Calculated properties

| Compound | Symmetry | Functional | Remark | B/G | Longitudinal elastic wave velocity (vl) [km/s] | Transverse speed of sound [km/s] | Average speed of sound [km/s] | ΘD [K] | Lower limit of lattice thermal conductivity [W/m·K] |
|---|---|---|---|---|---|---|---|---|---|
| tetragonal CaCrNiP2 | I-4m2, No. 119 | DFT (r2SCAN) | metallic, and in good metals electrons carry most of the heat | 2.06 | 5.39 | 2.93 | 3.26 | 383 | 0.97 |